Calculated properties

- Cr (space group Im3̄m): HSEsol DOS within ~0.4 eV of E_F 0.442 states/eV per atom
- Ag₂Te₂Se(010) surface (space group C2/m), film thickness 8.2 Å: HISS calculated electronic band gap 0.00 eV